We ran DFT-PBEsol on Ba4PdPt3Si4 [R3] and found that its net magnetic moment is 0.0 μB/atom.
We ran DFT-r2SCAN on B2 Nb1 O6 Rb1 [Cmc2₁, orthorhombic] and found that its net magnetic moment is 0.0 μB/atom.
When Hf1 La3 Mg3 Nb1 O12 [Ia3̄, cubic] is calculated with DFT-r2SCAN, the net magnetic moment is 0.0 μB/atom.
When Ca3 Mo1 O6 [R3, rhombohedral] is calculated with DFT-r2SCAN, the net magnetic moment is 0.0 μB/atom.
When La1 O4 Pa1 [Pbcm, orthorhombic] is calculated with DFT-r2SCAN, the net magnetic moment is 0.0 μB/atom.
We ran r2SCANh on Cu1 Li3 O22 Ta8 [R3, rhombohedral] and found that its net magnetic moment is 0.0 μB/atom.
We ran r2SCAN+rVV10 on Br4 Cl8 K6 Pd3 [Amm2, orthorhombic] and found that its net magnetic moment is 0.0 μB/atom.
When B15 N16 P1 [C2/m, monoclinic] is calculated with HSE06+D3, the net magnetic moment is 0.0 μB/atom.
When Pt3 Ta19 Zn8 [Cm, monoclinic] is calculated with DFT-r2SCAN, the net magnetic moment is 0.0 μB/atom.
We ran DFT-r2SCAN on Ge11 O16 [P1, triclinic] and found that its net magnetic moment is 0.0 μB/atom.
We ran DFT-HSE06 on Ga1 N4 P1 Zn2 [I4̄, tetragonal] and found that its net magnetic moment is 0.0 μB/atom.
We ran DFT-HSE06 on double perovskite NaLa₂TaO₆ and found that its net magnetic moment is 0.0 μB/atom.